{"formula": "AlAu4", "sg": "P-421c", "xc": "r²SCAN", "magnetic moment [μB/atom]": 0.00}
{"formula": "K2Sb2Si5O16", "sg": "P1", "xc": "r²SCAN", "magnetic moment [μB/atom]": 0.00}
{"formula": "HgCsCl3", "sg": "P4/mbm", "xc": "HSE", "magnetic moment [μB/atom]": 0.00}
{"formula": "Cs3NaLiF5", "sg": "I4mm", "xc": "r2SCAN0", "magnetic moment [μB/atom]": 0.00}
{"formula": "AlBe2CuSe4", "sg": "I-42m", "xc": "HSE", "magnetic moment [μB/atom]": 0.00}
{"formula": "MnAgF3", "sg": "Pm-3m", "xc": "HSE", "magnetic moment [μB/atom]": 0.00}
{"formula": "Mn2Si2O7", "sg": "Cm", "xc": "r2SCAN+U", "magnetic moment [μB/atom]": 0.00}
{"formula": "Li3Ni4MnO8", "sg": "C2/m", "xc": "r²SCAN", "remark": "the magnetic order is undecided", "magnetic moment [μB/atom]": 0.00}
{"formula": "BeH3BO4", "sg": "P1", "xc": "r2SCAN+rVV10", "magnetic moment [μB/atom]": 0.00}
{"formula": "tetragonal Ruddlesden-Popper Hf2Sr3O7", "xc": "HSE", "magnetic moment [μB/atom]": 0.00}
{"formula": "VBiO4", "sg": "Amm2", "xc": "GGA-PBE", "magnetic moment [μB/atom]": 0.00}
{"formula": "CuGaI2Br2", "sg": "C2", "xc": "r2SCAN+rVV10", "magnetic moment [μB/atom]": 0.00}